{"compound": "monoclinic HfO2", "space_group": "P21/c", "system": "interstitial Ag, charge 0, spin 1/2, about C1 symmetry, nucleus: O with 3 Hf at 2.03 to 2.15 Å, 2.56 Å from the atom with the most spin", "method": "DD-PBE0 on HSE06 geometries", "remark": "this charge is never the stable one; the sign means little, as η is near 1", "e²qQ/h for ¹⁷O [MHz]": 0.73}
{"compound": "corundum (alumina)", "system": "nearest-neighbor Ge_Al–La_Al pair, charge +2, spin 1/2, about C1 symmetry, nucleus: O with 4 Al at 1.86 to 1.98 Å, 2.57 Å from the atom with the most spin", "method": "r2SCAN on HSE06 geometries", "e²qQ/h for ¹⁷O [MHz]": 1.91, "integrated spin magnetization in the atom's Voronoi volume [electrons]": 0.037}
{"compound": "monoclinic zirconia", "system": "Nb_Zr, charge 0, spin 1/2, about C1 symmetry, nucleus: O with 1 Nb at 2.00 Å and 2 Zr at 2.10 to 2.15 Å, 2.0 Å from the atom with the most spin", "method": "PBEsol on HSE06 geometries", "remark": "the sign means little, as η is near 1", "e²qQ/h for ¹⁷O [MHz]": 1.44}